Crystal; Symmetry; System; Theory; Remark; Result
cubic In2O3; -; fluorine interstitial next to tin substituting for indium (F_i–Sn_In), minimum-energy configuration at every charge state; DFT-HSE06; not checked against measurements; "minimum principal component of the elastic dipole tensor for q = 0 (positive = expansive) 0.6 eV; intermediate eigenvalue of the elastic dipole tensor in charge state 0 (positive for lattice expansion) 5.4 eV; highest principal component of the elastic dipole tensor, P_max (charge state 0, positive for expansion of the host) 7.1 eV"
O_i near the interfaces of the HfO2/SiO2/Si(001) stack; -; 1.9 Å into the amorphous HfO2 from interface 2, the first interface of SiO2 with HfO2, bonded to 2 Hf + 1 O at charge 0, bonded to 3 Hf at charge -2; HISS; "one site in one model; shallow levels aren't counted"; stable charge state throughout the Si band gap -2 e
CH3 adsorbed on Ni-terminated δ-Ni2Si(100) (axes b < a < c) precovered with 5.7 Cl per nm²; -; 1.05 nm² cell; optB88-vdW//rev-vdW-DF2; the same calculation in rev-vdW-DF2 missed its lab check on clean surfaces; "chemisorption or physisorption energy (negative if bound) -2.16 eV; change in E_ads with respect to the pristine surface (positive = less strongly bound) -0.05 eV"
AlN(0001), with three F for every four top Al atoms; -; etch step *AlF2 + *N + HF(g) + H2O(g) → *AlF2-F + *N-H + H2O(g) (HF splitting its H-F bond over AlF2 and N, with H2O as the proton's relay), 1.00 nm² supercell; rev-vdW-DF2//r2SCAN+rVV10; "not checked against measurements; other bonds change too; the polar slab has an unscreened field; the product isn't quite the equation's"; "ΔE (separated reactants → separated products) 0.00 eV; E(adsorbed products) − E(separated reactants) -2.37 eV; energy required to desorb the volatile reaction product 2.37 eV"
a-InGaZnO (In:Ga:Zn = 2:1:3); -; "O atom (bonded to 1 In and 2 Ga; 2.65 Å from the defect) at an O vacancy holding two H (charge +2; as one H on metal and a hydroxyl; the missing O was bonded to 1 Ga and 3 Zn; nearest metals Zn at 1.9 Å, Zn at 2.0 Å, Zn at 2.3 Å, Ga at 3.1 Å and Zn at 3.4 Å)"; LAK on r2SCAN geometries; "such values missed their lab check; a learned potential made the glass"; ¹⁷O quadrupole coupling C_Q (eQV_zz/h) 4.81 MHz
the reaction Si2H6* → SiH3SiH2* + H* on Si-terminated CoSi2(111) precovered with 2.7 Me-amd per nm²; -; 1.49 nm² cell, Me-amd: N,N'-dimethylacetamidinate; RPBE//rev-vdW-DF2; the layer has a lower arrangement that the search missed; "activation energy (Ea) relative to the adsorbed reactant state 1.46 eV; energy of the activated complex relative to the reactant in the gas phase 1.31 eV"
hydroxylated wurtzite ZnO(0001) (5.6 bridging OH/nm²); -; "band of the Zn-O stretch of O bonded to Hf and Zn (mixed with the Zn-O stretch of OH bonded to Hf and Zn; one mode per cell) at the reacting site after the step O-H* + HfCl4 → O-HfCl3* + HCl, 1.1 nm² supercell"; r2SCAN+rVV10; "the slab has an unscreened polarization field; the product may have lower forms"; "average length of the stretching bonds 1.895 Å; bond-parallel Cartesian force constant k∥ between the two bonded atoms 9.3 eV/Å²; band composition (share of the assigned motion) 69 %"
CoSi; P213; freestanding (110) thin film (t = 1.86 nm), T = 300 K, J ∥ [001], thickness 36 atomic layers, Si outermost on both faces, cuts 0.58 Å above the Co/Si layer beneath; DFT-r2SCAN; "not checked against measurements; magnetic here, unlike the bulk, perhaps spuriously; functionals differ widely on its moments"; "ballistic conductance divided by width (Gb/W) 3.26 G₀/nm; conductance per unit cross-section in the ballistic limit 0.136 ×10¹⁵ S/m²; ballistic conductance per unit area normalised by its bulk value 2.07; ratio of electrical conductivity to that of the bulk for a common constant relaxation time 2.51; relative contribution of the majority spin channel to the total ballistic conductance 56 %"
decomposition of NiCl2* to NiCl* + Cl* over silicon-terminated NiSi2(111) with preadsorbed hydrogen (7.8 atoms/nm²); -; 1.15 nm² surface supercell; harmonic transition-state theory on RPBE//rev-vdW-DF2; the layer rearranges into a higher form than its reference, and a lower one may exist; log10 of the reactive sticking probability at 300 °C, assuming no blocking by the layer 0.0
zinc at a Σ5 coincidence-site-lattice symmetric tilt boundary in fcc Al, (310) plane and [001] tilt axis; -; substitutional at Al site, 3.96 solute atoms/nm²; LAK + Landauer transport; "the same calculation in r2SCAN missed its lab check on pure metals' clean boundaries; may not be converged"; "solute-induced increase in specific grain boundary resistance 0.033 fΩ m²; ASR (area-specific resistance) 0.383 fΩ m²; mean electron reflection probability 35.1 %; ballistic Landauer conductance per unit area 0.9155 ×10¹⁵ S/m²"
non-crystalline In-Zn oxide of metal composition In:Zn = 1:5; -; "Zn atom (bonded to 4 O; 3.08 Å from the defect) at interstitial H (charge -1; as H on metal; nearest metals Zn at 1.7 Å, Zn at 1.7 Å, Zn at 1.9 Å, Zn at 3.1 Å and Zn at 3.2 Å)"; LAK on r2SCAN geometries; "such values missed their lab check; a learned potential made the glass; usually not the lowest form at this charge; the sign means little, as η is near 1"; ⁶⁷Zn NQCC (C_Q) 13.9 MHz
amorphous HfO2 with 6.7 OH groups/nm²; -; "surface Hf atom (bonded to 6 O, and to N of the adsorbate; 1.5 Å below the adsorbate-free surface's top heavy atom) beside the adsorbed product of the step O-H* + Ta(NMe2)5 → O-Ta(NMe2)4* + HNMe2, adsorbed at an areal density of 0.84/nm²"; PBEsol ΔSCF on r2SCAN+rVV10 geometries; "its lab check passed, but had no case like this; one small patch, and a learned potential made the glass; the product may have lower forms; less sure for a transition metal in a compound"; Hf 4f7/2 binding energy shift relative to the substrate peak 0.43 eV
gaseous BCl2(iPr-amd)⁻; -; doublet, anion of: dichloro(N,N'-diisopropylacetamidinato)borane; ωB97X-D3(BJ); -; "θ_max(Cl–B–N) 117 deg; nitrogen–boron–nitrogen angle 87 deg"
SnSiSSe in SnS-type monolayer form, Si and Se up, Sn and S down; -; whole-layer polarization reversal at constant lattice, s the path length counting all atoms; r2SCAN+rVV10; "not checked against measurements; the gap closes away from the polar form, so it's sensitive to the k-mesh"; "energy difference ΔE from the initial state, evaluated at s = 1.87 Å 358.4 meV per 4-atom cell; energy difference ΔE from the initial state, evaluated at s = 2.09 Å 115.7 meV per 4-atom cell; energy difference ΔE from the initial state, evaluated at s = 2.29 Å 0.0 meV per 4-atom cell"
a-InGaZnO (In:Ga:Zn = 1:2:1); -; "O atom (bonded to 4 In; 2.87 Å from the defect) at an O vacancy (charge 0; the missing O was bonded to 2 In, 1 Ga and 1 Zn; nearest metals Zn at 1.7 Å, In at 2.1 Å, In at 2.1 Å, Ga at 2.5 Å and In at 3.3 Å)"; HSE06 on r2SCAN geometries; "such values missed their lab check; a learned potential made the glass"; ¹⁷O quadrupole coupling C_Q (eQV_zz/h) -2.48 MHz
the reaction CH2NH2* → CHNH2* + H* on Ni/Si-terminated NiSi(010) (axes b < a < c); -; -; harmonic transition-state theory on RPBE//rev-vdW-DF2; -; "200 °C forward rate constant, log10(k/s⁻¹) 1.6; 300 °C forward rate constant, log10(k/s⁻¹) 3.8; 400 °C forward rate constant, log10(k/s⁻¹) 5.4; log10 of the reverse rate constant in s⁻¹ at 300 °C, per site at unit coverages 5.9"
the reaction Al(CH3)2Cl* → Al(CH3)2* + Cl* on Al/Ni-terminated NiAl(110) precovered with 3.0 Me-amd per nm²; -; 1.64 nm² cell, Me-amd: N,N'-dimethylacetamidinate; rev-vdW-DF2; "this method missed its lab check on clean surfaces' barriers; it binds differently on the clean surface; the clean surface's cell may differ in width"; transition-state destabilization relative to the clean surface, both energies referenced to the gas (positive = less stable) 1.47 eV
clean β-Ga2O3(010); -; ordered monolayer of the thiol C18H38S (R-SH → RS* + H*, R = octadecyl, H* on a surface anion); r2SCAN+rVV10 on rev-vdW-DF2 geometries; "not checked against measurements; the uncoated surface has a lower, rebuilt form; a small difference, which magnifies errors"; differential reaction energy per molecule from 2.91 to 4.37 molecules/nm² (negative = favorable) -2.6 eV
substitutional Cl at the O site in amorphous InGaZnO4 quenched at 270 K/ps; -; mean of the values at the individual sites; DFT-r2SCAN; "a learned potential made the glass; not checked against measurements; some of its traps are shallow in r2SCAN, and may ionise in a larger cell"; (+/−) thermodynamic transition level below the conduction band edge -0.75 eV
SnS2; P-3m1; 1T polytype, shear on the (0001) plane along [-1100], all other stress components relaxed; r2SCAN+rVV10; the indices depend on the axes' setting, which may be turned 180° about c from the usual one; "true shear stress at a shear strain of 14% 0.92 GPa; true shear stress at a shear strain of 17.5% 0.79 GPa"
reaction Ni(Cp)* → Ni(cyclo[CCHCHCHCH])* + H* on Al-terminated Ni2Al3(10-11); -; -; optB88-vdW//rev-vdW-DF2; this method puts whole depositions too far uphill; reaction energy at infinite separation of the adsorbed species 0.21 eV
bare anatase TiO2(101); -; "C atom (bonded to O and 2 C; one of 2 alike) of intact adsorbed acetylacetone (enol), coverage 0.86 per nm²"; r2SCAN ΔSCF on r2SCAN+rVV10 geometries; "not checked against measurements; less sure, as electrons probably drifted into a level that the hole pulls down"; "ΔEB(C 1s) relative to C bonded to O and 2 C in the free Hacac molecule, C–O 1.25 Å, C–C 1.43–1.50 Å 0.30 eV; final-state (screening) part of the C 1s shift (relative to C bonded to O and 2 C in gaseous Hacac, C-O 1.25 Å, C-C 1.43 to 1.50 Å) -1.33 eV"
a-InGaZnO (In:Ga:Zn = 10:1:1); -; O atom (bonded to 3 In at 2.04 to 2.23 Å), defect-free, melt-quenched sample 7; LAK on r2SCAN geometries; "such values missed their lab check; a learned potential made the glass"; ¹⁷O quadrupole coupling C_Q (eQV_zz/h) 5.23 MHz
SiH3CH3 adsorbate on the Si termination of TiSi2(111) (C54 structure) with an existing chlorine adlayer of 10.3 atoms nm⁻²; -; 1.36 nm² surface supercell; RPBE//rev-vdW-DF2; "the same calculation in rev-vdW-DF2 missed its lab check on clean surfaces; the surface itself rearranges; the layer rearranges into a lower form than its reference; may include a further rebuilding of the surface"; chemisorption or physisorption energy (negative if bound) 0.16 eV